Simulation summary

Task: estimate the r²SCAN+rVV10 result for the reaction BuSH → C4H9S* + H* (by C-H scission; BuSH = butanethiol) on bare Rh(111) surface (0.99 nm² cell) (remark: r2SCAN+rVV10's magnetism here may be an artefact).
Answer: Bader charge on the reacting C atom in the transition state -0.10 e and Bader charge on the reacting H atom in the transition state 0.00 e

Q: What does DD-RSH-CAM give for Gd on Si's site in Si2CN4 (space group Aea2) (remark: this method missed its lab check on levels)?
A: The 0–0 transition energy for electron capture starting from charge state 0 is 5.68 eV, the Franck–Condon relaxation energy on electron trapping by the 0 charge state is 1.27 eV, the average vibrational quantum for electron capture by a centre of charge 0 is 90 meV, the classical activation energy for non-radiative electron capture by a centre of charge 0 is 3.81 eV, the luminescence peak if a centre of charge 0 captures an electron radiatively is 4.40 eV and the FWHM at 300 K of the luminescence from electron capture by a centre of charge 0 is 0.82 eV.

Task: estimate the B2GP-PLYP-D3(BJ)//ωB97X-D3(BJ) result for the gas-phase electron-impact dissociative ionization e + SnH₂F → SnHF⁺ + H + 2e (remark: not checked against measurements).
Answer: E_th (thermochemical, 0 K) 10.77 eV

Q: What does DFT-r2SCAN give for Heusler ScCu2In (space group Fm-3m) (r2SCAN structure)?
A: The average carrier speed at the Fermi level is 6.81 ×10⁵ m/s.

Q: What does harmonic transition-state theory on optB88-vdW//rev-vdW-DF2 give for the decomposition of chemisorbed or physisorbed Al(CH₃)₂ClF to surface-bound Al(CH₃)₂Cl and F on Al/Ir-terminated IrAl(110) (remark: the same calculation in rev-vdW-DF2 missed its lab check on barriers)?
A: The log10 of the forward rate constant in s⁻¹ at 200 °C is 3.5, the log10 of the forward rate constant in s⁻¹ at 300 °C is 5.3, the log10 of the forward rate constant in s⁻¹ at 400 °C is 6.5 and the log10 of the backward rate constant in site⁻¹ s⁻¹ at 300 °C and unit coverages is 5.9.

Q: What does PBE0-D3(BJ)//ωB97X-D3(BJ) give for the gas-phase dissociative electron attachment e⁻ + PH(NHMe)2 → PH(NHMe) + NHMe⁻ (remark: not checked against measurements)?
A: The E_th (thermochemical, 0 K) is 2.73 eV.

Task: estimate the r²SCAN+rVV10 result for monolayer H-terminated Si(110) (one H per top Si atom) after adsorbing 3.2 HF molecules per nm² (1.25 nm² cell) (remark: a rebuilt layer, which a real surface needn't reach).
Answer: pre-modification mean Bader charge of surface Si that becomes bonded to 1 added H 0.45 e, final-state mean Bader charge of surface silicon bonded to 1 added H 1.16 e, avg. Si-Si back bond length, surface before modification, intact bonds, surface Si with 1 added H 2.349 angstrom and mean bond distance from surface Si carrying 1 added H to its back-bonded Si neighbors, intact bonds, after modification 2.342 angstrom

Task: estimate the DFT-r2SCAN result for C on Al's site next to Y on Al's site in α-Al2O3 (space group R-3c) (charge +1, C1 symmetry, local vibrational mode: the 2nd highest of 3).
Answer: proportion of the vibrational mode's kinetic energy localised on the carbon of the defect 0.75, modal KE fraction (O neighbour, 1.30 Å from defect C) 0.13, kinetic energy distribution (KED) fraction for the more strongly contributing of 2 O atoms located 1.29 Å from the defect C 0.07, kinetic energy distribution (KED) fraction for the more weakly contributing of 2 O atoms located 1.29 Å from the defect C 0.03 and polar angle θ of the displacement relative to c (defect C) 89 degrees

Q: What does r²SCAN with HSE06 band edges give for Mg on Hf's site in monoclinic HfO2 (space group P21/c) (remark: a further charge may be stable)?
A: The most positive stable charge state is 0.00 e and the lower limit of the stable charge states is -2 e.

Task: estimate the ωB97M-V//ωB97X-D3(BJ) result for the process e⁻ + WF(NH₂) → WF + NH₂⁻ (dissociative attachment, gas phase) (remark: not checked against measurements; a ground state's spin is unsure).
Answer: E_th (thermochemical, 0 K) 3.97 eV

Task: estimate the rev-vdW-DF2 result for WCl_ads → W_ads + Cl_ads on tetragonal-phase WSi₂(112), Si-terminated (remark: this method puts whole depositions too far uphill).
Answer: ΔE_r (each adsorbed species calculated separately) 0.96 eV

Q: What does r²SCAN+rVV10 give for bis(ethylcyclopentadienyl)ruthenium adsorbed on a full inhibitor layer of butanoic acid (bound by nPrCOOH → C4H7O2* + ½ H2; 6.3 per nm²), less one molecule per cell, on bare Ru(0001) surface (1.57 nm² cell) (remark: not checked against measurements)?
A: The E_ads of the molecule (negative = bound) is -0.52 eV.

Q: What does r²SCAN+rVV10 give for restructured a-SiO₂ with OH groups after adsorption of 4.1 HF molecules per nm² (1.45 nm² cell) (remark: a rebuilt layer, which a real surface needn't reach; from a provisional projection; one patch of a glass that a learned potential made)?
A: The H-O ICOHP (avg.), added H attached to 1 O is -9.08 eV and the mean H-O bond order (ICOBI) for added H bonded to 1 O is 0.72.

Q: What does r²SCAN+rVV10 give for HfO₂ in the tetragonal P42/nmc structure with Bi replacing 12.5% of the cations, charge-balanced by vacancies on 3.12% of the O sites (stress-free, one quasi-random Hf28Bi4O62 cell) (remark: not checked against measurements; the tetragonal cell is distorted, and is tetragonal only on average)?
A: The computed band gap E_g (counting any defect levels) is 3.70 eV.

Q: What does r²SCAN + T-matrix and Boltzmann transport give for a Fe-on-In substitution in indium gallium zinc oxide (space group R3m, no. 160) (ordered model, charge +2, 3 unpaired electrons, no free-carrier scattering, 1e20 defects/cm³, averaged over directions) (remark: this method missed its lab check on dopants that give free carriers; the defect's scattering is probably a little low; leaves out scattering by the defect's spin or reorientation; the change in the bonds probably reaches beyond the atoms calculated; the real, disordered material conducts heat much less well)?
A: The lattice thermal conductivity κ_L at 300 K including only the force-constant perturbation of the defect is 20.5 W/(m K).

Q: What does PBE0-D3(BJ)/SMD//B3LYP-D4 give for the Si–Si bond-breaking reaction between HF and the silicon model molecule SiH₃-SiH₃ in H2O solution (3 further explicit waters, etchant at 1 mol/L, associative path) (remark: this method missed its lab check)?
A: The ΔG‡(25 °C, largest rise from reactants or any earlier minimum) is 107.5 kJ/mol and the log10 of the Eyring rate constant per bond (s⁻¹) at 25 °C and 1 M etchant is -6.0.

Q: What does ωB97M-V//ωB97X-D3(BJ) give for dissociative electron attachment to gas-phase SiFBr₂I yielding I⁻ and SiFBr₂ (remark: not checked against measurements)?
A: The E_th (thermochemical, 0 K) is 0.16 eV.

Q: What does rev-vdW-DF2 give for the elementary step RuH(PF₃)* → RuH* + PF₃* on the Ru/Si-terminated (110) surface of RuSi in the CsCl structure type (remark: this method missed its lab check)?
A: The reaction barrier measured from the adsorbed reactant is 1.08 eV.

Q: What does r²SCAN+rVV10 give for a surface Mo atom (bonded to 10 Mo, and to C of the adsorbate; level with the adsorbate-free surface's top heavy atom) beside the adsorbed product of the step Ru(dmbd)(CO)3 → Ru(dmbd)(CO)2* + CO* (dmbd = 2,3-dimethylbutadiene) on pristine Mo(110) (coverage 0.89 per nm²) (remark: the product may have lower forms)?
A: The minimum Mo–Mo bond length is 2.65 angstrom, the length of the longest molybdenum–molybdenum bond is 3.17 angstrom and the molybdenum–carbon bond distance to the adsorbate is 1.97 angstrom.

Task: estimate the B2GP-PLYP-D3(BJ)//ωB97X-D3(BJ) result for the gas-phase dissociative ionization e⁻ + Rh(CO)3 → Rh(CO)2⁺ + CO + 2 e⁻ (remark: not checked against measurements; a ground state's spin is unsure).
Answer: E_th (thermochemical, 0 K) 9.43 eV

Task: estimate the transition-state theory on PBEsol result for a single Ir adatom at a B step (with a triangular microfacet), with Mn in every second site of its edge, of Ir(111) (remark: the same calculation in r2SCAN+rVV10 missed its lab check on barriers; the adatom is metastable, as it's lower once it enters or rearranges the surface; the added element's arrangement is assumed; the prefactor is assumed, and may be tenfold off).
Answer: per-path rate constant for hopping along the foot of the step at 25 °C 0.15 s⁻¹, per-path rate constant for hopping along the foot of the step at 100 °C 69 s⁻¹, per-path rate constant for hopping along the foot of the step at 250 °C 73000 s⁻¹ and per-path rate constant for hopping along the foot of the step at 400 °C 3.5e+06 s⁻¹

Q: What does HSE06 (relaxed in HSE06) + transition-state theory with r²SCAN prefactors give for an O vacancy in amorphous In-Ga oxide (In:Ga = 2:1) (180-atom sample no. 8) (remark: a learned potential made the glass; not checked against measurements; the highest saddle's energy is only estimated)?
A: The activation energy for defect diffusion (charge +2, 100–400 °C) is 1.22 eV and the log10 of the pre-exponential factor of the diffusion coefficient in cm²/s, q = +2, from 100 to 400 °C is -1.4.

Q: What does DFT-HSE06 give for an In-on-Ti substitution in rutile titanium dioxide (space group P4₂/mnm, no. 136) (remark: a lower state may be missing; a charge may not be stable; the host's gap is unsure; not checked against measurements)?
A: The donor level (+1/0) above E_v is 0.05 eV, the donor level (+1/0) below E_c is 3.35 eV, the acceptor level (0/-1) above E_v is 0.25 eV and the acceptor level (0/-1) below E_c is 3.15 eV.

Task: estimate the rev-vdW-DF2 result for OOH(ads) → OH(ads) + O(ads) on the W(110) surface (remark: this method missed its lab check; the saddle is mainly another motion than the bond's breaking).
Answer: reaction barrier measured from the adsorbed reactant 0.00 eV